Formula, System, Method, Remark, Shortest O–Si bond length [Å], Distance from O to its farthest bonded Si neighbor [Å], Distance from surface O to the bonded Zr atom of the adsorbate [Å]
a-SiO₂ (4.1 Si-CH₃/nm²), "surface O atom (bonded to 2 Si, and to Zr of the adsorbate; 1.5 Å below the adsorbate-free surface's top heavy atom; one of 2 alike) beside intact adsorbed ZrCl4, surface coverage 0.69 nm⁻²", r2SCAN+rVV10, "one small patch, and a learned potential made the glass; at best metastable, as a reacted form is lower", 1.63, 1.66, 2.39